Computed values

Ta5TiIn2 (I4/mmm) by PBEsol+DMFT => largest persistent d-electron local moment in the paramagnet 0.142 Bohr magnetons, maximum short-time (τ = 0) d-shell moment 1.589 Bohr magnetons, quasi-particle mass in units of the bare band mass 1.038
TiTa₂Nb₅C₄ (P3m1, #156), W-for-Ti substitution (WTi), 1 in 4 by HSE06 => energy of substitution 0.27 eV
CaMnIrGe2 (I-4m2) by HSE12s => density of states within about 0.4 eV of the Fermi energy 0.325 states/eV per atom, spin polarization ratio near the Fermi energy 22.02 %, highest spin magnetic moment among all atomic sites 4.297 Bohr magnetons
(11-20) KHBr₂ surface (P6₃/mmc, #194), 10.2 Å film by PBEsol => electron affinity (EA) 2.01 eV